Relaxed structures from a DFT study of Mn substituting for Co at the coincidence interface of Si-terminated CoSi2(111) with Ta-terminated WC-type TaN(0001)

They can include metastable forms and reference structures, such as a clean host or a free molecule. Learned potentials proposed many of the starting structures, and made any amorphous part.

A slab (Co34MnN36Si70Ta48, net moment 3.4 μB), relaxed in r2SCAN with the first 45 atoms held:
189
Lattice="9.3964 3.255 0 -7.5171 6.51 0 0 0 37.41" pbc="T T F"
N -0.974 2.744 13.722
N -3.788 3.32 13.722
N 6.529 3.841 13.749
N 0.934 4.908 13.749
N -1.882 5.469 13.722
N -4.71 6.039 13.749
N -0.03 0.044 13.817
N 4.682 1.687 13.768
N 1.865 2.205 13.768
N 3.722 4.386 13.768
N 2.799 7.108 13.817
N -0.016 7.635 13.817
Ta -1.312 1.146 15.223
Ta 0.571 3.227 15.17
Ta -2.215 3.844 15.227
Ta -5.002 4.412 15.223
Ta 5.255 4.995 15.17
Ta -0.329 5.974 15.223
Ta -3.073 6.565 15.17
Ta 1.574 0.55 15.258
Ta 6.261 2.263 15.258
Ta 3.423 2.759 15.314
Ta 2.434 5.465 15.258
Ta 1.544 8.184 15.473
Si -0.207 0.553 17.38
Si 5.188 3.728 17.352
Si 1.702 3.803 17.352
Si 3.328 7.006 17.38
Si -0.368 7.228 17.38
Si -4.138 7.257 17.352
Si -2.215 3.844 17.686
Co -0.345 2.753 17.779
Co 7.234 2.831 17.846
Co -5.937 5.933 17.846
Co -2.204 6.009 17.779
Co 1.456 6.023 17.846
Co 5.302 6.026 17.779
Co 3.423 2.759 18.279
Si 1.526 1.652 18.813
Si -0.294 4.922 18.784
Si 7.155 4.897 18.784
Si -4.108 4.968 18.784
Si 3.413 4.956 18.813
Si -2.187 8.18 18.813
Si 1.544 8.184 18.778
Ta 1.543 0.589 6.506
Ta -1.275 1.131 6.505
Ta 6.243 2.217 6.506
Ta 3.423 2.76 6.504
Ta 0.604 3.302 6.502
Ta -2.215 3.845 6.5
Ta -5.035 4.388 6.505
Ta 5.302 4.929 6.502
Ta 2.483 5.473 6.506
Ta -0.335 6.016 6.505
Ta -3.155 6.558 6.502
Ta 1.544 8.185 6.511
N -0.022 0.045 7.985
N 4.677 1.676 7.98
N 1.858 2.216 7.98
N -0.962 2.758 7.977
N -3.782 3.303 7.977
N 6.555 3.844 7.98
N 3.735 4.387 7.98
N 0.918 4.93 7.98
N -1.901 5.473 7.977
N -4.721 6.015 7.98
N 2.795 7.101 7.985
N -0.02 7.643 7.985
Ta 1.543 0.589 9.412
Ta -1.275 1.13 9.409
Ta 6.243 2.216 9.412
Ta 3.423 2.759 9.409
Ta 0.605 3.301 9.405
Ta -2.215 3.844 9.401
Ta -5.036 4.388 9.409
Ta 5.301 4.929 9.405
Ta 2.483 5.473 9.412
Ta -0.334 6.016 9.409
Ta -3.154 6.558 9.405
Ta 1.544 8.184 9.424
N -0.024 0.041 10.88
N 4.677 1.679 10.866
N 1.86 2.213 10.866
N -0.964 2.755 10.858
N -3.784 3.306 10.857
N 6.554 3.842 10.863
N 3.732 4.386 10.866
N 0.92 4.93 10.862
N -1.897 5.473 10.857
N -4.722 6.017 10.863
N 2.793 7.104 10.88
N -0.017 7.643 10.88
Ta 1.541 0.589 12.331
Ta -1.28 1.123 12.32
Ta 6.244 2.214 12.331
Ta 3.423 2.759 12.331
Ta 0.607 3.297 12.304
Ta -2.215 3.844 12.299
Ta -5.039 4.396 12.32
Ta 5.297 4.929 12.304
Ta 2.485 5.475 12.331
Ta -0.325 6.014 12.321
Ta -3.152 6.562 12.304
Ta 1.544 8.184 12.376
Si -0.339 2.748 20.259
Si 7.19 2.763 20.269
Si -5.972 6.006 20.268
Si -2.203 6.014 20.259
Si 1.539 6.018 20.27
Si 5.297 6.023 20.259
Si 3.424 2.759 20.471
Co -4.086 4.932 21.031
Co -0.336 4.92 21.029
Co 7.176 4.934 21.03
Co 1.545 8.185 21.037
Co 1.51 1.652 21.07
Co 3.423 4.97 21.07
Co -2.179 8.163 21.069
Si -0.363 0.578 21.845
Si -2.214 3.843 21.828
Si 1.537 3.846 21.84
Si 5.309 3.849 21.841
Si -4.091 7.09 21.845
Si -0.31 7.08 21.839
Si 3.427 7.128 21.844
Si 1.545 1.67 23.38
Si -4.091 4.928 23.355
Si -0.332 4.926 23.354
Si 3.427 4.934 23.378
Si 7.181 4.93 23.354
Si -2.208 8.181 23.378
Si 1.546 8.187 23.361
Co -0.341 0.591 24.137
Co -2.213 3.842 24.119
Co 1.548 3.843 24.127
Co 5.306 3.842 24.128
Co -4.089 7.093 24.136
Co -0.327 7.092 24.127
Co 3.424 7.105 24.137
Si -0.336 2.76 24.893
Si 3.426 2.756 24.893
Si 7.181 2.753 24.889
Si -5.974 6.016 24.89
Si -2.209 6.008 24.892
Si 1.548 6.01 24.897
Si 5.305 6.013 24.884
Si -0.333 0.596 26.443
Si -2.215 3.842 26.422
Si 1.549 3.836 26.424
Si 5.306 3.839 26.431
Si -4.081 7.09 26.44
Si -0.325 7.095 26.426
Si 3.418 7.094 26.442
Co -0.337 2.776 27.2
Co 3.425 2.752 27.194
Co 7.188 2.75 27.19
Co -5.971 6.012 27.189
Co -2.189 6.003 27.199
Co 1.537 5.995 27.201
Co 5.306 6.013 27.187
Si 1.542 1.67 27.974
Si -4.086 4.93 27.968
Si -0.328 4.924 28.04
Si 3.429 4.919 27.971
Si 7.184 4.923 27.964
Si -2.208 8.178 27.971
Si 1.552 8.172 27.973
Si 7.19 2.747 29.481
Si -0.346 2.763 29.487
Si 3.422 2.753 29.483
Si -5.969 6.01 29.49
Si -2.194 6.019 29.484
Si 1.55 5.993 29.484
Si 5.308 6.014 29.479
Co 1.511 1.67 30.267
Co 3.438 4.937 30.265
Co 7.192 4.906 30.256
Co -4.066 4.954 30.26
Co 1.566 8.145 30.265
Co -2.226 8.178 30.265
Mn -0.327 4.927 30.687
Si -0.338 0.533 30.899
Si 5.307 3.837 30.906
Si -4.129 7.123 30.901
Si 3.477 7.114 30.9
Si -2.382 3.727 31.03
Si 1.734 3.739 31.043
Si -0.336 7.303 31.044

A slab (Co34MnN36Si70Ta48, net moment 2.8 μB), relaxed in r2SCAN with the first 45 atoms held:
189
Lattice="9.3964 3.255 0 -7.5171 6.51 0 0 0 37.41" pbc="T T F"
N -0.974 2.744 13.722
N -3.788 3.32 13.722
N 6.529 3.841 13.749
N 0.934 4.908 13.749
N -1.882 5.469 13.722
N -4.71 6.039 13.749
N -0.03 0.044 13.817
N 4.682 1.687 13.768
N 1.865 2.205 13.768
N 3.722 4.386 13.768
N 2.799 7.108 13.817
N -0.016 7.635 13.817
Ta -1.312 1.146 15.223
Ta 0.571 3.227 15.17
Ta -2.215 3.844 15.227
Ta -5.002 4.412 15.223
Ta 5.255 4.995 15.17
Ta -0.329 5.974 15.223
Ta -3.073 6.565 15.17
Ta 1.574 0.55 15.258
Ta 6.261 2.263 15.258
Ta 3.423 2.759 15.314
Ta 2.434 5.465 15.258
Ta 1.544 8.184 15.473
Si -0.207 0.553 17.38
Si 5.188 3.728 17.352
Si 1.702 3.803 17.352
Si 3.328 7.006 17.38
Si -0.368 7.228 17.38
Si -4.138 7.257 17.352
Si -2.215 3.844 17.686
Co -0.345 2.753 17.779
Co 7.234 2.831 17.846
Co -5.937 5.933 17.846
Co -2.204 6.009 17.779
Co 1.456 6.023 17.846
Co 5.302 6.026 17.779
Co 3.423 2.759 18.279
Si 1.526 1.652 18.813
Si -0.294 4.922 18.784
Si 7.155 4.897 18.784
Si -4.108 4.968 18.784
Si 3.413 4.956 18.813
Si -2.187 8.18 18.813
Si 1.544 8.184 18.778
Mn -0.646 4.394 4.303
Ta 1.546 0.59 6.501
Ta -1.275 1.128 6.492
Ta 6.246 2.218 6.501
Ta 3.422 2.756 6.499
Ta 0.618 3.291 6.513
Ta -2.232 3.838 6.511
Ta -5.035 4.384 6.499
Ta 5.299 4.931 6.498
Ta 2.486 5.474 6.493
Ta -0.331 6.035 6.517
Ta -3.156 6.559 6.489
Ta 1.542 8.188 6.506
N -0.023 0.043 7.977
N 4.675 1.677 7.972
N 1.866 2.209 7.981
N -0.963 2.751 7.977
N -3.793 3.299 7.978
N 6.555 3.841 7.972
N 3.737 4.388 7.972
N 0.926 4.933 7.98
N -1.906 5.478 7.976
N -4.723 6.017 7.972
N 2.797 7.102 7.977
N -0.018 7.655 7.986
Ta 1.543 0.588 9.413
Ta -1.275 1.129 9.408
Ta 6.243 2.217 9.413
Ta 3.423 2.76 9.41
Ta 0.605 3.301 9.408
Ta -2.215 3.845 9.404
Ta -5.036 4.389 9.41
Ta 5.301 4.929 9.405
Ta 2.484 5.473 9.411
Ta -0.334 6.016 9.412
Ta -3.154 6.558 9.404
Ta 1.544 8.185 9.424
N -0.024 0.041 10.879
N 4.677 1.679 10.865
N 1.86 2.213 10.867
N -0.964 2.754 10.858
N -3.784 3.306 10.858
N 6.554 3.842 10.862
N 3.732 4.386 10.865
N 0.92 4.93 10.863
N -1.897 5.473 10.858
N -4.722 6.017 10.862
N 2.793 7.103 10.879
N -0.017 7.644 10.881
Ta 1.541 0.589 12.331
Ta -1.28 1.123 12.32
Ta 6.244 2.214 12.331
Ta 3.423 2.759 12.331
Ta 0.607 3.297 12.305
Ta -2.215 3.844 12.3
Ta -5.039 4.396 12.32
Ta 5.297 4.929 12.304
Ta 2.485 5.475 12.331
Ta -0.325 6.014 12.321
Ta -3.152 6.562 12.304
Ta 1.544 8.184 12.376
Si -0.338 2.75 20.259
Si 7.189 2.763 20.269
Si -5.971 6.006 20.269
Si -2.202 6.014 20.259
Si 1.538 6.019 20.269
Si 5.298 6.024 20.261
Si 3.424 2.761 20.472
Co -4.085 4.933 21.033
Co -0.335 4.921 21.029
Co 7.178 4.934 21.031
Co 1.545 8.185 21.038
Co 1.51 1.653 21.071
Co 3.423 4.973 21.07
Co -2.179 8.163 21.07
Si -0.361 0.578 21.847
Si -2.213 3.844 21.831
Si 1.538 3.847 21.843
Si 5.309 3.849 21.84
Si -4.092 7.091 21.847
Si -0.311 7.081 21.842
Si 3.428 7.13 21.848
Si -0.332 4.927 23.349
Si 1.548 1.674 23.381
Si -4.09 4.928 23.357
Si 3.427 4.935 23.378
Si 7.183 4.933 23.353
Si -2.205 8.183 23.377
Si 1.545 8.19 23.364
Co -0.338 0.596 24.141
Co -2.21 3.844 24.124
Co 1.547 3.848 24.131
Co 5.307 3.845 24.126
Co -4.085 7.094 24.14
Co -0.328 7.092 24.132
Co 3.423 7.107 24.142
Si -0.332 2.762 24.898
Si 3.427 2.758 24.893
Si 7.184 2.756 24.888
Si -5.973 6.019 24.892
Si -2.209 6.009 24.898
Si 1.549 6.014 24.903
Si 5.304 6.016 24.884
Si -0.332 0.604 26.447
Si -2.218 3.845 26.419
Si 1.554 3.835 26.42
Si 5.308 3.842 26.429
Si -4.073 7.091 26.444
Si -0.32 7.102 26.423
Si 3.415 7.092 26.447
Co -0.337 2.783 27.214
Co 3.428 2.757 27.194
Co 7.187 2.754 27.19
Co -5.968 6.015 27.189
Co -2.181 6.006 27.215
Co 1.534 5.993 27.217
Co 5.309 6.014 27.188
Si 1.546 1.666 27.964
Si -4.091 4.936 27.958
Si -0.326 4.926 27.984
Si 3.44 4.926 27.967
Si 7.184 4.918 27.96
Si -2.214 8.189 27.965
Si 1.559 8.181 27.963
Si 3.44 2.749 29.485
Si -0.341 2.802 29.499
Si 7.192 2.767 29.485
Si -5.965 6.012 29.491
Si -2.163 6.006 29.496
Si 1.522 5.978 29.499
Si 5.297 6.007 29.484
Co 1.487 1.689 30.258
Co 3.405 4.943 30.262
Co 7.215 4.939 30.253
Co -4.036 4.973 30.252
Co 1.568 8.117 30.256
Co -2.208 8.152 30.26
Si -0.339 0.514 30.892
Si -2.315 3.782 30.908
Si 1.657 3.775 30.916
Si 5.309 3.842 30.9
Si -4.145 7.144 30.895
Si 3.501 7.127 30.893
Si -0.324 7.221 30.917
